DFT (r2SCAN) gives the (100) surface of Sr2LaTaAs4 [C2/m] (7.1 Å film) (remark: doubtful: it includes the strain energy of another functional's geometry) a γ_surf of 1.26 J m⁻².
DFT-PBE predicts that Ge substituting for Ni in FePtPdNi [Pmmm] (25% Ge) has a near-Fermi-level density of states (DOS, window half-width ≈ 0.4 eV) of 0.964 states/eV per atom, a degree of spin polarisation around E_F of -62.46 %, a net spin magnetization integrated over the cell of 17.27 Bohr magnetons and a maximum spin magnetic moment on a single atom of 3.182 Bohr magnetons.